Crystal	Functional	Electron barrier from the first layer into the second [eV]	Hole barrier from the first layer into the second [eV]	Calculated first layer's gap [eV]	Calculated second layer's gap [eV]
Ga0.4375In0.5625As/In0.75Al0.125Ga0.125As grown on InP(001)	HSE06 + SOC	0.0268	0.0165	0.601	0.644